Calculated properties

Mg2NiAgSb2 (P-4m2) was studied in LDA (remark: doubtful: the cell and its end members may not have kept one structure), where its energy of mixing from MgNiSb and MgAgSb in the F-43m structure equals -3.428 meV/atom.